First-principles data

| Formula | Symmetry | Method | Electrons per atom (filled shells, K 3p) | Band centre from the valence band top (filled shells, K 3p) [eV] | Electrons per atom (filled shells, P 3p) | Band centre from the valence band top (filled shells, P 3p) [eV] |
|---|---|---|---|---|---|---|
| KNaP3 | Fmmm, no. 69 | r2SCAN meta-GGA | 6.0 | -14.86 | 3.8 | -3.58 |